Computed values

formula & space group & case & experiment & functional & formation energy [eV per atom] \\
\hline
monoclinic CaIBr & P2$_1$/c & - & - & PBE & -1.86 \\
cubic PrZn$_2$ & Fd-3m & - & - & PBE & -0.31 \\
monoclinic CuHgSeI & Pc & - & - & r2SCAN+rVV10 & -0.17 \\
monoclinic NaMn$_2$AsS & P2/m & - & - & r²SCAN & -0.85 \\
hexagonal K$_6$RuAs$_4$ & P6$_3$mc & - & - & r²SCAN & -0.47 \\
orthorhombic AuCl & Ibam & - & AuCl (I41/amd): formation enthalpy = -34.7 kJ/mol (298.15 K) & r²SCAN & -0.29 \\
tetragonal YbOBr & P4/nmm & - & - & r2SCAN+rVV10 & -2.88 \\
hexagonal YRhSi & P-62m & - & - & r²SCAN & -1.03 \\
rhombohedral Be$_2$CrF$_7$ & R-3 & - & - & r2SCAN+U & -3.31 \\
orthorhombic Ba$_5$In$_4$Te$_4$S$_7$ & Imm2 & - & - & PBE & -1.32 \\
tetragonal ScZrBi & I4/mmm & - & - & PBE & -0.49 \\
monoclinic Cs$_3$SrTlSn$_3$ & P2$_1$/m & - & - & r²SCAN & -0.40 \\
trigonal NaMnFeF$_6$ & P321 & - & - & r2SCAN+U & -2.85 \\
MnTiI5 & Ama2 & - & - & r2SCAN+U & -0.87 \\
U5CN3 & P3m1 & - & - & r²SCAN & -1.06 \\
orthorhombic KCrCl$_3$ & Ibam & - & KCrCl3 (phase not stated): formation enthalpy = -203.7 kcal/mol & r2SCAN+U & -1.71 \\
monoclinic Li$_7$Ag$_5$S$_6$ & C2 & - & - & r2SCAN+rVV10 & -0.89 \\
orthorhombic Li$_7$Np$_2$N$_6$ & Cmmm & - & - & r²SCAN & -0.95 \\
orthorhombic LaPtIn$_4$ & Cmcm & - & - & r²SCAN & -0.70 \\
tetragonal BaCr$_2$Sb$_2$ & I4/mmm & - & - & r2SCAN+rVV10 & -0.51 \\
RbLiGe2S5 & P2221 & - & - & r2SCAN+rVV10 & -0.83 \\
monoclinic KSnCl$_3$ & P2$_1$/m & - & - & r2SCAN+rVV10 & -1.66 \\
cubic NbV$_2$Al & Fm-3m & - & - & r²SCAN & -0.34 \\
full-Heusler LiRhGa$_2$ & - & - & - & r²SCAN & -0.58 \\
tetragonal Ba$_2$PdUO$_6$ & I4/m & - & - & r2SCAN+rVV10 & -2.81 \\
monoclinic Cs$_4$Cr$_3$Cl$_{12}$ & Cm & - & - & r2SCAN+U & -1.82 \\
monoclinic Ba$_2$RhIrN$_2$ & C2/m & - & - & r2SCAN+rVV10 & -0.65 \\
cubic K$_2$AgCrF$_6$ & Fm-3m & - & - & r2SCAN+U & -2.73 \\
tetragonal Y$_2$ZnSb$_4$ & I-4m2 & NM calculation & - & r²SCAN & -0.76 \\
tetragonal SrAg$_2$SiS$_4$ & I-42m & - & - & r2SCAN+rVV10 & -1.02 \\
monoclinic NbI$_2$Br$_2$ & Cm & - & - & r2SCAN+rVV10 & -0.81 \\
YNiPd2H & P4/mmm & - & - & r²SCAN & -0.49 \\